Within HSE03, the (110) FePt$_{4}$Zn surface (P4/mmm) (t$_{film}$ = 3.9 Å) is found to have a WF of 5.2 eV. Within r²SCAN, a (110) film of Ti3RhPt2 (about 8 Å thick ({110} on the underlying tetragonal axes), with Ni for the outermost Pt) is found to have a WF of 4.1 eV. Within WC, the (010) MgTiAu$_{4}$ surface (Cmmm) (t$_{film}$ = 8.6 Å) is found to have a WF of 4.9 eV. the (10$\bar{1}$0) Ti$_{2}$Cu$_{3}$Al surface (P6$_{3}$/mmc) (t$_{film}$ = 12.8 Å) was studied in HSE, where its WF equals 3.8 eV. the (010) In$_{4}$Bi surface (C2/m) (t$_{film}$ = 7.0 Å) was studied in rMS-RPBEl (remark: doubtful), where its WF equals 3.9 eV. Within HSE, a (100) film of Lu2Ni2In (about 7 Å thick) is found to have a WF of 3.3 eV. A (11$\bar{2}$0) surface slab of PtAu$_{3}$ (roughly 7 Å in thickness, a {110} face of the cubic parent, outermost gold substituted with palladium) was studied in HSE, where its WF equals 4.8 eV. the (010) HfPdSi$_{2}$ surface (Pmc2$_{1}$) (t$_{film}$ = 13.9 Å) was studied in LDA, where its WF equals 3.1 eV. the (100) Zr$_{4}$NbN$_{4}$ surface (I4/m) (t$_{film}$ = 14.1 Å) was studied in r2SCAN+D3(BJ)+SOC, where its WF equals 2.5 eV. the (10$\bar{1}$0) Sc$_{3}$AgAl$_{3}$Ge$_{2}$ surface (P$\bar{6}$2m) (t$_{film}$ = 5.8 Å) was studied in GGA-PBEsol, where its WF equals 3.5 eV. the (11$\bar{2}$0) SrNiAl$_{2}$ surface (R$\bar{3}$m) (t$_{film}$ = 10.4 Å) was studied in OFR2, where its WF equals 3.5 eV. Within HSE, the (001) WCo$_{8}$ surface (I4/mmm) (t$_{film}$ = 7.0 Å) (remark: doubtful) is found to have a WF of 4.1 eV. A (010) surface slab of La$_{2}$C$_{2}$O (approximately 9 Å thick, indexed in the unit cell of the ordered structure) was studied in TM, where its WF equals 2.1 eV. Within rev-vdW-DF2, the (11-20) surface of HfTiAsP (P-3m1) (7.2 Å film) is found to have a WF of 4.3 eV. Within r²SCAN, the (110) Ru$_{3}$B surface (Cmcm) (t$_{film}$ = 8.0 Å) is found to have a WF of 4.4 eV. the (110) Hf$_{3}$ZrC$_{4}$ surface (P4/mmm) (t$_{film}$ = 9.2 Å) was studied in r2SCAN+rVV10+SOC, where its WF equals 4.1 eV. Within HSE, the (100) Zr$_{2}$CoGa surface (P2$_{1}$/m) (t$_{film}$ = 10.2 Å) is found to have a WF of 3.8 eV. A (010) surface slab of Sc$_{3}$Sb$_{2}$Te (film thickness ~12 Å, {110}-oriented with respect to the parent cubic axes) was studied in GGA-PBEsol, where its WF equals 4.1 eV. The (101) surface of CuAl2Se4 (I-42m) (4.8 Å film) was studied in HSE, where its WF equals 6.4 eV. Within optB88-vdW, the (10$\bar{1}$0) NbAuSe$_{2}$ surface (P6$_{3}$/mmc) (t$_{film}$ = 8.9 Å) is found to have a WF of 4.6 eV. Within r²SCAN, the (10$\bar{1}$0) V$_{5}$Cr surface (P6$_{3}$/mmc) (t$_{film}$ = 4.3 Å) is found to have a WF of 4.2 eV. the (010) HfMoN$_{2}$ surface (Pnma) (t$_{film}$ = 7.5 Å) was studied in rev-vdW-DF2, where its WF equals 4.1 eV. the (100) Fe$_{2}$Co$_{2}$Ni surface (I4mm) (t$_{film}$ = 6.1 Å) was studied in HSEsol (remark: doubtful: the run may have ended in a false, metastable or unconverged electronic or spin state), where its WF equals 4.0 eV. Within r²SCAN, the (010) surface of Mg2Pt3Al (Cmmm) (18.5 Å film) is found to have a WF of 4.5 eV.